crystal	symmetry	case	functional	remark	formation energy per atom [eV/atom]
HfBaF<sub>6</sub>	Cmme, #67	-	revTPSS	doubtful: it includes the strain energy of another functional's geometry	-3.87
Al<sub>7</sub>Ni<sub>2</sub>Ru<sub>5</sub>	P4/mmm, #123	-	BEEF-vdW	-	-0.69
Ga2AlP3	C2	-	PET-OMat-S (machine-learned potential)	-	-0.49
GaPtBa<sub>2</sub>	R3m, #160	-	PET-OMAD-S (machine-learned potential)	-	-0.61
WMo4S4Se6	Cm	-	MACE-MPA-0+D3(BJ) (machine-learned potential)	-	-0.79
HfMn2O3	P-62c	-	r²SCAN+rVV10	-	-2.23
Sr<sub>3</sub>Si<sub>2</sub>As<sub>4</sub>	C2/c, #15	-	HSE06	doubtful: it includes the strain energy of another functional's geometry	-0.95
MoTa<sub>5</sub>Si<sub>8</sub>	Amm2, #38	-	PBEsol	-	-0.45
Sc<sub>3</sub>AsTe<sub>3</sub>	P2<sub>1</sub>/m, #11	-	SevenNet-0 (machine-learned potential)	-	-1.28
Au3Cu2	C2/m	-	PBEsol	-	-0.03
NiCs<sub>2</sub>H<sub>4</sub>	I4/mmm, #139	-	MACE-MPA-0 (machine-learned potential)	-	-0.24
Ta2Cr2O11	R-3m	sheet, 1 layer	r²SCAN+D3(BJ)	-	-2.32
AuYSrS<sub>3</sub>	P2<sub>1</sub>/m, #11	-	PBEsol	-	-1.61
Pd<sub>2</sub>FeSe<sub>2</sub>	Ibam, #72	-	PET-OMat-S (machine-learned potential)	-	-0.26
NbZr<sub>2</sub>ScC<sub>4</sub>	Imma, #74	-	HSE06	-	-0.84
Sn2PtS6	C2/m	-	rev-vdW-DF2	-	-0.52
IrSr<sub>3</sub>O<sub>6</sub>	C2/m, #12	-	MACE-MPA-0 (machine-learned potential)	-	-2.20
3R-CaGe<sub>2</sub>	-	-	r²SCAN	-	-0.56
Nb3AsP2	Fdd2	-	LDA	doubtful: it includes the strain energy of another functional's geometry	-0.98
Ni<sub>2</sub>PtCo<sub>3</sub>	C2/m, #12	-	N12	doubtful: it includes the strain energy of another functional's geometry	0.01
ordered Sc<sub>0.75</sub>In<sub>0.25</sub>N	I4/mmm, #139	-	PBEsol	-	-1.48
Hf<sub>2</sub>Sr<sub>3</sub>O<sub>7</sub>	Ccce, #68	-	PBEsol	-	-3.31
Sn<sub>2</sub>Ge<sub>3</sub>SiC<sub>2</sub>	Pm, #6	-	r²SCAN	-	0.60
RbCdSbBr₂Cl₄	#5	-	PET-OMat-S (machine-learned potential)	-	-1.31